Computed values

Compound	Space group	System	Method	Remark	Result
monoclinic (P21/c) ZrO2 with Y on 3.12% of cation sites and Cl on 1.56% of anion sites	-	zero pressure, one Zr31YO63Cl SQS	GGA-PBEsol	not checked against measurements	shortest pseudocubic lattice parameter 5.144 Å; intermediate pseudocubic lattice parameter 5.249 Å; maximum pseudocubic lattice parameter 5.278 Å
GeSe in the amorphous state	-	reaction Ge-Se + H2O → Ge-OH + H-Se of one molecule with one Ge-Se bond, with the molecule sitting beside a single 2.4 Å bond picked because its product lies low, unreacted, with 4 Se on the attacked Ge and 2 Ge on the leaving Se at 94° to the bond	r2SCAN+rVV10	a learned potential made the glass	r(Ge_attacked–Se_leaving) 2.40 Å; d(Ge–O) between the attacked atom and the O from the molecule 4.04 Å; distance between the O of the molecule and the transferred H 0.98 Å; d(Se_leaving–H_transferred) 2.46 Å
homogeneous gas reaction in which CuI oxidatively adds N2H4 to afford Cu(NH2)2I	-	-	ωB97X-D3(BJ)	spin-contaminated	transition-state entropy at 298 K and 1 bar relative to the separated reactants, singlet path -149.5 J/(mol K); zero-point vibrational energy contribution to the TS enthalpy relative to the separated reactants, singlet path -6.5 kJ/mol
α-Al2O3(0001), hydroxylated, 15.3 bridging OH groups/nm²	-	reaction O-SiMe3* + WF6 → O-WF5* + SiMe3F (inhibitor's displacement; following O-H* + SiMe3(NMe2) → O-SiMe3* + HNMe2; the grafted Si is bonded to one O of the surface), periodic surface cell, 1.37 nm²	RPBE//r2SCAN+rVV10	not checked against measurements; other bonds change too	energy change on going from the separated reactants to the separated products -1.29 eV
gaseous Si(vinyl)3	-	name: trivinylsilicon	binary-encounter-Bethe (BEB) theory on G0W0 levels//ωB97X-D3(BJ)	this method missed its lab check	total electron-impact ionization cross section at the peak 19.7 Å²
In-Ga-O in the amorphous phase (In:Ga at. ratio 1:2)	-	O atom (bonded to 3 Ga at 1.89 to 1.96 Å), sample 4, generated by quenching, no defect introduced	r2SCAN with semicore states	such values missed their lab check; a learned potential made the glass	¹⁷O quadrupolar coupling constant C_Q 5.89 MHz
Th diffusion along the coincidence interface of Ir(111) with TiN(001)	-	matched at 16:11 surface cells, rotated by 4.3°, TiN strained by 3.6% and 0.3%	r²SCAN	this method missed its lab check; an idealized interface	substitutional thorium energy relative to the most stable thorium state there 0.00 eV; relative energy of the substitutional Th–vacancy pair on Ir sites, referenced to the most stable Th state there 0.12 eV
YCoSi2	Cmcm	-	RPBE	not checked against measurements	ballistic conductance per unit area across the (111) plane 0.687 ×10¹⁵ S/m²; direction-averaged specific Sharvin conductance 0.587 ×10¹⁵ S/m²
the reaction Al(iPr-amd)Cl* → AlCl* + iPr-amd* on Al-terminated Ni2Al3(10-11)	-	iPr-amd: N,N'-diisopropylacetamidinate	RPBE//rev-vdW-DF2	this method puts whole depositions too far uphill	reaction energy with each species adsorbed separately -0.84 eV
11.2 HF nm⁻² on initially bare 4H-SiC(11-20)	-	1.07 nm^2 surface supercell	rev-vdW-DF2//r2SCAN+rVV10	a rebuilt layer, which a real surface needn't reach; r2SCAN+rVV10 missed its lab check on level shifts	change in the vacuum level from the unmodified surface, with potentials aligned deep in the slab 0.81 eV
Pd2Si	P-62m, no. 189	magnesium diffusing by the vacancy mechanism, substitutional on the Pd site, paired with a Pd vacancy, chemical potentials limited by the elemental phases or spontaneous vacancy formation, competing compounds neglected	PBEsol on r2SCAN geometries	the same calculation in r2SCAN missed its lab check; the whole cell distorts, so it may depend on the cell's size; diffusion in real samples may be far faster	E_a for diffusion, equilibrium c_v, Pd-rich 3.17 eV; E_a for diffusion, equilibrium c_v, Si-rich 2.02 eV
As substitution for Si at the Si-terminated NiSi2(111) ∥ Ti-terminated TiN(111) CSL interface	-	areal solute density 1/0.88 nm⁻², commensurate 7:12 surface cells, θ = 10.9°, ε(TiN) = -2.8%, -2.8%	GGA-PBEsol	the same calculation in r2SCAN missed its lab check; an idealized interface, with no sites tried inside the TiN; the conductor would break within itself first	free-surface minus interface segregation energy per solute atom (Rice-Wang, negative = embrittling), with the solute on the TiN fracture surface -1.39 eV
the aqueous cleavage of the Si-O bond of Si(OH)2F-OSiH3 (a cluster model of SiO2) by H3PO4	-	1 further explicit water, etchant at 1 mol/L, associative path	B3LYP-D4/C-PCM	this method missed its lab check	Gibbs energy change at 25 °C on going from the structure at the foot of the ωB97M-V barrier to the one at its top 56.4 kJ/mol
CH3CH2CH2CH3 on the θ-CuAl2(101) surface terminated by Al and Cu	-	-	rev-vdW-DF2	this method missed its lab check	E_ads (negative if bound) -0.34 eV; formation energy ΔE_f with respect to gaseous CH4 and H2 1.62 eV
wurtzite ZnO	-	H_i-V_Zn, total spin moment of 1 μB in the 0 charge state and 0 μB in the -1 charge state	HISS	this method missed its lab check	(−1/0) level relative to the valence band maximum 1.18 eV; (−1/0) level's depth below the conduction band minimum 2.28 eV
F at the coincidence interface of Cu(111) with Al-terminated α-Al2O3(0001)	-	one solute atom per 0.72 nm², matched at 13:4 surface cells, rotated by 13.9°, Al2O3 strained by -4.2% and -4.2%	r²SCAN	not checked against measurements; an idealized interface, with no sites tried inside the Al2O3; the cell's two interfaces act on each other across the thin layer; the fracture surfaces are metastable	solute segregation energy to the free Cu fracture surface relative to a substitutional site in bulk Cu (negative if bound) -3.10 eV